Simulation summary

Calculations on MgRh3In2 (P4/mmm) with r²SCAN yield a bare Drude plasma energy of 4.58 eV, a lowest principal unscreened plasma frequency of 4.20 eV, a lowest plasmon energy of 13.39 eV, a plasmonic figure of merit −ε′/ε″ at 633 nm of 0.08, a percentage of solar radiation absorbed by an opaque slab of 44 % and a light transmittance τv of a 10 nm layer of 27 %.
Calculations on monoclinic RbTmSiSe4 (P2_1/m, monoclinic) with HSE (remark: 4f levels left out) yield a computed smallest direct gap of 2.93 eV.
With r²SCAN, we obtain for MgFeIr2 (P4/mmm) a first-neighbor distance r(Fe–Ir) of 2.58 angstrom and a first-neighbor distance r(Mg–Ir) of 2.69 angstrom.
Calculations on tetragonal TaNb4Mo5 (P4/mmm, tetragonal) with r²SCAN yield a bandwidth of hyperbolic dispersion of 0.00 eV and a mean ε2 over 800–2500 nm (interband only, no Drude term) of 31.